Simulation summary

1. GeSeSnTe, isolated sheet, uniaxial Δa/a0 = +1.6% at fixed transverse dimensions, with a the shortest lattice vector: rSCAN (remark: doubtful) VBM depth below vacuum 4.12 eV
2. PdSe₂, isolated sheet: PBEsol VBM depth below vacuum 5.44 eV
3. GaSe, isolated sheet, uniaxial strain of -0.8% parallel to the shortest primitive vector: HSEsol VBM depth below vacuum 6.46 eV
4. AlNbAs2Br2, sheet, +1.6% biaxial strain in its plane: PBEsol (remark: doubtful) VBM depth below vacuum 5.60 eV
5. ordered GeS₀.₅Se₀.₅, isolated sheet: HSE06 VBM depth below vacuum 4.41 eV
6. BiGeS₄Sb, isolated sheet, isotropic in-plane strain of +2%: LDA (remark: doubtful) VBM depth below vacuum 5.83 eV
7. BiGaSeTe₂, isolated sheet, at the lattice parameters of BiSbSeTe₂: LDA VBM depth below vacuum 5.47 eV
8. MoS2, sheet: HSE06 VBM depth below vacuum 6.37 eV
9. PtSSe, sheet, +1% biaxial strain in its plane: LDA VBM depth below vacuum 6.05 eV
10. MoSSe, isolated sheet: HSEsol (remark: doubtful) VBM depth below vacuum 6.48 eV
11. HfSSe, sheet: LDA (remark: doubtful) VBM depth below vacuum 5.77 eV
12. Sb₂Se₂Te, isolated sheet: PBE (remark: doubtful) VBM depth below vacuum 5.52 eV
13. Bi2Te2S, sheet, +4% biaxial strain in its plane: PBEsol VBM depth below vacuum 5.59 eV
14. AlCuI₄, isolated sheet, isotropic in-plane strain of -0.5%: HSE03 VBM depth below vacuum 5.55 eV
15. GeSe, isolated sheet, uniaxial strain of +1.6% parallel to the shortest primitive vector: HSE06@PBE VBM depth below vacuum 4.51 eV
16. ordered W₀.₅Mo₀.₅S₂, isolated sheet, at the lattice parameters of WMoSe₄: PBE VBM depth below vacuum 5.60 eV
17. Bi₂S₃, isolated sheet: PBE+D3(BJ) VBM depth below vacuum 6.65 eV
18. SSn, isolated sheet: vdW-DF2 VBM depth below vacuum 4.76 eV
19. InS₃Sb, isolated sheet: PBEsol (remark: doubtful) VBM depth below vacuum 6.23 eV
20. W3MoO8, sheet: PBEsol VBM depth below vacuum 6.46 eV
21. S₂W, isolated sheet: revPBE VBM depth below vacuum 5.53 eV
22. S₂Sn, isolated sheet: r2SCAN VBM depth below vacuum 7.12 eV
23. Re2Mo2S5Se3, sheet: PBEsol+SOC (remark: doubtful) VBM depth below vacuum 4.43 eV
24. AsBiSe₂Te, isolated sheet: PBE (remark: doubtful) VBM depth below vacuum 5.65 eV